As$_{2}$Se$_{3}$ (space group #12), Y-on-As substitution (Y$_\text{As}$), 4i Wyckoff site, 6 Se neighbours, mean distance 2.68 Å by r²SCAN+rVV10 -> distance from the Y atom to its nearest neighbour, Se (charge 0) 2.81 Å, displacement of the Y atom from the lattice site (charge 0) 0.18 Å